Simulation summary

When TlAuNa$_{2}$ [#225] is calculated with DFT (r2SCAN), the volume is 23 A^3/atom.